DFT results

When chalcopyrite MgGeP2(1 0 1) (terminated by half a plane of P over Mg, from the bulk band edges) is calculated with DFT-HSE06, the ionization potential (IP) is 5.1 eV.